KCdSbBr6 (space group P312, no. 149) by r2SCAN+rVV10 => density of states effective mass for electrons 1.6 mₑ, 300 K effective density of conduction-band states N_C 5.2e+19 cm^-3, energy of the next conduction band above the lowest one 0.31 eV, m_h* 4.5 mₑ, hole DOS effective mass 8.7 mₑ, effective density of states at the valence band edge at 300 K 6.5e+20 cm^-3
NASICON-type SrZr4(PO4)6 by r2SCAN shifted to the HSE06 gap => ordinary refractive index at 589 nm 1.67, refractive index for 589 nm light polarised parallel to the c-axis 1.69
Zn3OF4 (space group Cc) by r2SCAN+SOC => VB spin splitting 0.00 meV, conduction-band spin splitting 0.00 meV
AgBi6O4(PO4)4 (space group P-1) by r2SCAN => magnetization 0.028 T